At the r2SCAN+rVV10 level, the reaction OH* + tBuOH → OtBu* + H2O (surface group's replacement) on hydroxylated wurtzite ZnO(0001), OH_br density = 5.6 nm⁻² (br = bridging) (1.08 nm² cell) (remark: the polar slab has an unscreened field; the product isn't quite the equation's) shows a length of the new Zn-O bond in the product of 1.91 Å.